Zn(iPr)2 adsorbed on α-cristobalite SiO2(101) with 4.9 single silanols per nm², coverage 0.61 per nm², intact / r2SCAN+rVV10 / deformation energy of the surface: 0.06 eV / deformation energy of the adsorbate: 0.01 eV / interaction energy of the deformed adsorbate and surface: -0.82 eV / nonlocal dispersion term of the adsorption energy: -0.45 eV